Calculated properties

Task: estimate the HSE06 at r²SCAN's lattice result for a Li interstitial (Li_i) in β-Ga2O3 [C2/m] (charge state +1, Cs symmetry).
Answer: smallest bond length r(Li–O) at the defect centre 1.740 angstrom